Q: What does r2SCAN give for Pt₃Ni₂ (#12)?
A: The electronic density of states near the Fermi level (within about 0.2 eV) is 0.971 states/eV per atom, the spin polarisation in the vicinity of the Fermi level is -61.06 % and the maximum spin magnetic moment on a single atom is 0.944 μ_B.

Task: estimate the PBEsol result for Fr2Tl2IBr3 (Pm).
Answer: electron effective mass 0.40 mₑ

Task: estimate the HSE06 result for KScTe₂ (#194).
Answer: formation energy from the elements -1.45 eV/atom

Q: What does HSE06 give for Ba₂Ag₂S₂Se (#12)?
A: The atomic volume is 29.0 Å³/atom.

Q: What does B3PW91 give for NaSnN (#186)?
A: The computed band-gap energy is 2.31 eV.

Task: estimate the BLYP result for ordered Sn₀.₅Ge₀.₅ (#53) (+2% [010] uniaxial strain).
Answer: electronic density of states near the Fermi level (within about 0.2 eV) 0.103 states/eV per atom

Task: estimate the r²SCAN+SOC result for ordered RhBiSe₀.₅S₀.₅ (#4) (remark: doubtful).
Answer: orientationally averaged effective hole mass (harmonic average) 0.369 mₑ

Q: What does PBEsol+D3(BJ) give for SrSnSO₆ (#149)?
A: The formation energy from the elements is -1.86 eV/atom.